r²SCAN + T-matrix and Boltzmann transport predicts that the Ge_As defect in zinc-blende aluminium arsenide (space group F4̄3m, No. 216) (charge state -1, free-carrier scattering neglected, defect concentration 1 × 10²⁰ cm⁻³) (remark: this method missed its lab check on dopants that give free carriers; the change in the bonds probably reaches beyond the atoms calculated) has a lattice thermal conductivity at 300 K with defect scattering from the mass difference only of 100 W/m-K.

HSE06 (partly with r²SCAN force constants) + T-matrix and Boltzmann transport predicts that Al on Zn's site in ZnInGaO4 (space group R3m) (ordered model, charge +1, no free-carrier scattering, averaged over directions) (remark: the same calculation in r2SCAN missed its lab check on dopants that give free carriers; the defect's scattering is probably a little low; the real, disordered material conducts heat much less well) has a lattice heat conductivity for 1 × 10¹⁷ defects per cubic centimetre at 300 K of 25.4 W/m-K, a lattice thermal conductivity (LTC) with 1 × 10^18 defects/cm^3 at T = 300 K of 25.4 W/m-K, a kL (300 K, defect conc. 1e19 cm⁻³) of 25.1 W/m-K, a 300 K lattice thermal conductivity at a defect density of 1E20 cm-3 of 23.1 W/m-K and a κL at 300 K with 1 × 10²¹ defects/cm³ of 15.9 W/m-K.

r²SCAN + T-matrix and Boltzmann transport predicts that Mg on Si's site in 4H-SiC (space group P63mc) (4H polytype, quasi-cubic (k) Si site, charge -2, no free-carrier scattering, 1e20 defects/cm³) (remark: this method missed its lab check on dopants that give free carriers; the defect's scattering is probably a little low) has a κ_lat perpendicular to c at 300 K of 314 W/m-K and a κph(300 K) along c of 267 W/m-K.

r²SCAN + T-matrix and Boltzmann transport gives the Ge_In defect in zinc-blende indium monoarsenide (charge state +1, free-carrier scattering neglected, defect concentration 1 × 10²⁰ cm⁻³) (remark: this method missed its lab check on dopants that give free carriers; the defect's scattering is probably a little low; the host's gap nearly or wholly closes in this functional) a lattice thermal conductivity κL at 300 K including only the force-constant perturbation of the defect of 20.0 W/m-K.

HSE06 (partly with r²SCAN force constants) + T-matrix and Boltzmann transport predicts that the Liᵢ defect in zinc-blende boron nitride (charge state +1, free-carrier scattering neglected, defect concentration 1 × 10²⁰ cm⁻³) (remark: the same calculation in r2SCAN missed its lab check on dopants that give free carriers; the defect's scattering is probably a little low) has a phonon thermal conductivity at 300 K including only the defect's force-constant perturbation and not its mass of 722 W/m-K.

r²SCAN + T-matrix and Boltzmann transport predicts that the I_As defect in cubic gallium monoarsenide (defect charge +2, carrier-phonon scattering not included) (remark: this method missed its lab check on dopants that give free carriers; the defect's scattering is probably a little low) has a lattice heat conductivity for 1 × 10¹⁷ defects per cubic centimetre at 300 K of 42.5 W/m-K, a lattice thermal conductivity (LTC) with 1 × 10^18 defects/cm^3 at T = 300 K of 42.0 W/m-K, a kL (300 K, defect conc. 1e19 cm⁻³) of 37.8 W/m-K, a 300 K lattice thermal conductivity at a defect density of 1E20 cm-3 of 23.3 W/m-K and a κL at 300 K with 1 × 10²¹ defects/cm³ of 9.37 W/m-K.

PBEsol (partly with r²SCAN force constants) + T-matrix and Boltzmann transport predicts that F on P's site in zinc-blende InP (space group F-43m) (charge +2, F relaxed off the site, no free-carrier scattering) (remark: the same calculation in r2SCAN missed its lab check on dopants that give free carriers; the defect's scattering is probably a little low; rough, as it's largely extrapolated to long waves; rough, as an atom is too loosely held to be harmonic) has a κL at 300 K with 1 × 10²¹ defects/cm³ of 3.80 W/m-K.

HSE06 (partly with r²SCAN force constants) + T-matrix and Boltzmann transport gives the Be_Ge defect in diamond-cubic germanium (space group Fd3̄m, No. 227) (charge state -2, free-carrier scattering neglected, defect concentration 1 × 10²⁰ cm⁻³) (remark: the same calculation in r2SCAN missed its lab check on dopants that give free carriers; from a small supercell, whose images affect the defect strongly) a lattice thermal conductivity at 300 K with a boundary scattering length of 20 nm of 7.50 W/m-K, a lattice thermal conductivity at 300 K with a boundary scattering length of 100 nm of 15.6 W/m-K and a lattice thermal conductivity at 300 K with a boundary scattering length of 1000 nm of 28.8 W/m-K.

HSE06 (partly with r²SCAN force constants) + T-matrix and Boltzmann transport predicts that the Be_Al defect in wurtzite aluminium nitride (q = -1, defect density 1×10²⁰ cm⁻³, without phonon-carrier scattering, orientational average) (remark: the same calculation in r2SCAN missed its lab check on dopants that give free carriers; the defect's scattering is probably a little low) has a lattice thermal conductivity at 300 K with a boundary scattering length of 20 nm of 31.8 W/m-K, a lattice thermal conductivity at 300 K with a boundary scattering length of 100 nm of 78.1 W/m-K and a lattice thermal conductivity at 300 K with a boundary scattering length of 1000 nm of 162 W/m-K.

r²SCAN + T-matrix and Boltzmann transport predicts that the Wᵢ defect in diamond cubic elemental silicon (charge state q = 0) (remark: this method missed its lab check) has a lattice heat conductivity for 1 × 10¹⁷ defects per cubic centimetre at 300 K of 164 W/m-K, a lattice thermal conductivity (LTC) with 1 × 10^18 defects/cm^3 at T = 300 K of 154 W/m-K, a kL (300 K, defect conc. 1e19 cm⁻³) of 111 W/m-K and a 300 K lattice thermal conductivity at a defect density of 1E20 cm-3 of 46.8 W/m-K.

r²SCAN + T-matrix and Boltzmann transport gives the Mg_Al defect in zinc-blende aluminum monophosphide (defect charge -1, carrier-phonon scattering not included) (remark: this method missed its lab check on dopants that give free carriers; the defect's scattering is probably a little low) a lattice heat conductivity for 1 × 10¹⁷ defects per cubic centimetre at 300 K of 106 W/m-K, a lattice thermal conductivity (LTC) with 1 × 10^18 defects/cm^3 at T = 300 K of 105 W/m-K, a kL (300 K, defect conc. 1e19 cm⁻³) of 100 W/m-K, a 300 K lattice thermal conductivity at a defect density of 1E20 cm-3 of 75.5 W/m-K and a κL at 300 K with 1 × 10²¹ defects/cm³ of 36.8 W/m-K.

HSE06 (partly with r²SCAN force constants) + T-matrix and Boltzmann transport predicts that the H_O defect in corundum (aluminum(III) oxide) (q = +1, defect density 1×10²⁰ cm⁻³, without phonon-carrier scattering, orientational average) (remark: the same calculation in r2SCAN missed its lab check on dopants that give free carriers) has a lattice thermal conductivity at 300 K with defect scattering from the mass difference only of 37.0 W/m-K.

PBEsol (partly with r²SCAN force constants) + T-matrix and Boltzmann transport gives the Si_Sn defect in rutile tin(IV) oxide (space group P4₂/mnm, No. 136) (uncharged defects, mean over crystal directions) (remark: the same calculation in r2SCAN missed its lab check) a lattice heat conductivity for 1 × 10¹⁷ defects per cubic centimetre at 300 K of 38.4 W/m-K, a lattice thermal conductivity (LTC) with 1 × 10^18 defects/cm^3 at T = 300 K of 38.3 W/m-K, a kL (300 K, defect conc. 1e19 cm⁻³) of 37.4 W/m-K, a 300 K lattice thermal conductivity at a defect density of 1E20 cm-3 of 31.4 W/m-K and a κL at 300 K with 1 × 10²¹ defects/cm³ of 16.9 W/m-K.

PBEsol (partly with r²SCAN force constants) + T-matrix and Boltzmann transport gives V_Ga in beta-gallium sesquioxide (1×10²⁰ defects per cm³ on octahedral gallium sites, each of charge -3, ignoring scattering by free electrons and holes, mean over crystal directions) (remark: the same calculation in r2SCAN missed its lab check on dopants that give free carriers; the defect's scattering is probably a little low; a lower structure may have been missed; this charge state may not be the stable one) a lattice thermal conductivity at 300 K with a boundary scattering length of 20 nm of 4.63 W/m-K, a lattice thermal conductivity at 300 K with a boundary scattering length of 100 nm of 6.96 W/m-K and a lattice thermal conductivity at 300 K with a boundary scattering length of 1000 nm of 10.3 W/m-K.

HSE06 (partly with r²SCAN force constants) + T-matrix and Boltzmann transport gives the Nb_Ga defect in alpha-gallium mononitride (q = +2, defect density 1×10²⁰ cm⁻³, without phonon-carrier scattering, orientational average) (remark: the same calculation in r2SCAN missed its lab check on dopants that give free carriers; the defect's scattering is probably a little low; from a small supercell, whose images affect the defect strongly) a lattice thermal conductivity at 300 K with a boundary scattering length of 20 nm of 17.5 W/m-K, a lattice thermal conductivity at 300 K with a boundary scattering length of 100 nm of 41.6 W/m-K and a lattice thermal conductivity at 300 K with a boundary scattering length of 1000 nm of 86.4 W/m-K.

PBEsol (partly with r²SCAN force constants) + T-matrix and Boltzmann transport gives Ru on B's site in zinc-blende BP (space group F-43m) (charge +1, no free-carrier scattering) (remark: the same calculation in r2SCAN missed its lab check on dopants that give free carriers; from a small supercell, whose images affect the defect strongly) a lattice heat conductivity for 1 × 10¹⁷ defects per cubic centimetre at 300 K of 488 W/m-K, a lattice thermal conductivity (LTC) with 1 × 10^18 defects/cm^3 at T = 300 K of 449 W/m-K, a kL (300 K, defect conc. 1e19 cm⁻³) of 334 W/m-K, a 300 K lattice thermal conductivity at a defect density of 1E20 cm-3 of 151 W/m-K and a κL at 300 K with 1 × 10²¹ defects/cm³ of 44.8 W/m-K.

r²SCAN + T-matrix and Boltzmann transport gives H on O's site in MgO (space group Fm-3m) (charge +1, no free-carrier scattering, 1e20 defects/cm³) (remark: this method missed its lab check on dopants that give free carriers; the defect's scattering is probably a little low) a lattice thermal conductivity at 300 K with a boundary scattering length of 20 nm of 18.1 W/m-K, a lattice thermal conductivity at 300 K with a boundary scattering length of 100 nm of 29.4 W/m-K and a lattice thermal conductivity at 300 K with a boundary scattering length of 1000 nm of 40.1 W/m-K.

r²SCAN + T-matrix and Boltzmann transport predicts that Sn on In's site in bixbyite In2O3 (space group Ia-3) (S6-symmetric In site, charge +1, no free-carrier scattering) (remark: this method missed its lab check on dopants that give free carriers; the defect's scattering is probably a little low) has a lattice heat conductivity for 1 × 10¹⁷ defects per cubic centimetre at 300 K of 13.4 W/m-K, a lattice thermal conductivity (LTC) with 1 × 10^18 defects/cm^3 at T = 300 K of 13.4 W/m-K, a kL (300 K, defect conc. 1e19 cm⁻³) of 13.4 W/m-K, a 300 K lattice thermal conductivity at a defect density of 1E20 cm-3 of 13.2 W/m-K and a κL at 300 K with 1 × 10²¹ defects/cm³ of 12.0 W/m-K.

r²SCAN + T-matrix and Boltzmann transport predicts that the Asᵢ defect in carbon (C) (space group Fd3̄m, No. 227) (charge state +2, 1 unpaired electron, free-carrier scattering neglected, defect concentration 1 × 10²⁰ cm⁻³) (remark: this method missed its lab check on dopants that give free carriers; leaves out scattering by the defect's spin or reorientation) has a phonon thermal conductivity at 300 K including only the defect's force-constant perturbation and not its mass of 558 W/m-K.